DFT results

Crystal; Space group; Method; Remark; E_form [eV per atom]
Cs3AgBr4; Pm-3m; r2SCAN+D3(BJ); doubtful: it includes the strain energy of another functional's geometry; -1.60
Pd₂SeS₃; P3̄m1; r2SCAN+rVV10; doubtful: it includes the strain energy of another functional's geometry; -0.32
intermetallic CdAg₆Al; P4/mmm; PBEsol; -; -0.07
CsGaSe2; C2/c; MACE-MPA-0 (machine-learned potential); -; -1.01
intermetallic BaZn₂Sn₃; P6/mmm; TM; doubtful: it includes the strain energy of another functional's geometry; -0.29
LiAgPb₂Cl₆ (lithium silver lead chloride); R3; LDA; doubtful: it includes the strain energy of another functional's geometry; -1.24
InGa3S4Te2; P1; PET-OMat-S (machine-learned potential); -; -0.52
BaCa₂S₃ (barium calcium sulfide); P3̄m1; LDA; -; -2.26
MgZn₃SeTe₃; R3m; PET-MAD-S 1.6+D3(BJ) (machine-learned potential); -; -0.78
NbWV2Si4; Pmm2; HSE06; doubtful: it includes the strain energy of another functional's geometry; -0.26
LiBaOH; P4/nmm; mBEEF; -; -1.70
intermetallic ScPtPd₂; P4/mmm; PBEsol; -; -0.93
HgMg₂S₂Se; R3m; optB88-vdW; -; -1.10
CsBeP; P4/nmm; r2SCAN; -; -0.43
MgCd₃S₄ (magnesium cadmium sulfide); I4̄2m; r2SCAN+rVV10+SOC; -; -1.05
intermetallic Ta₂Nb₃Mn; R3̄m; SOGGA; -; 0.03
LaClBrI; R3m; rVV10; -; -2.16
intermetallic Mg₂AuAl₃; R3̄m; r2SCAN; -; -0.21
Ca2Pd2Sn; Immm; PBEsol; -; -0.78
intermetallic ZrRh₂Ag; P4/mmm; vdW-DF-cx; -; -0.52
PbRuTeO₆; P312; SOGGA; -; -1.12
Cs2LiCdF6; I4/mmm; LDA; doubtful: it includes the strain energy of another functional's geometry; -2.53
LiAg₂SO₄F; P4̄2m; BLYP; -; -1.23
CuBC₄N₄; P4̄3m; HSE06; doubtful: it includes the strain energy of another functional's geometry; 0.22